DFT results

Ge2SiP3 (space group No. 8), two-dimensional structure, 2 layers | HSE06@PBE | E_vac − E_VBM: 5.25 eV
β-Y2Si2O7(110) surface (space group No. 12), 10.7 Å film | HSE06@PBE | E_vac − E_VBM: 7.65 eV
ordered Ga0.75Al0.25N(010) surface (space group No. 8), 6.4 Å film | PBE | E_vac − E_VBM: 5.87 eV
YLuCl6, S substituting for Cl in a sheet, 1 in 24 | HSE03 | E_vac − E_VBM: 8.13 eV
α-CdSO4(100) surface, 6.6 Å film | PBE | E_vac − E_VBM: 7.62 eV
ordered Cd0.5Hg0.5Se(11-20) surface (space group No. 156), 4.3 Å film | PBEsol | E_vac − E_VBM: 5.64 eV
hexagonal diamond Sn(0001) surface (space group No. 194), 7.6 Å film, hydrogen-capped | rSCAN | E_vac − E_VBM: 4.78 eV
Pb3SSeTe (space group I4mm), (100) surface, 6.5 Å film | PBEsol | E_vac − E_VBM: 4.49 eV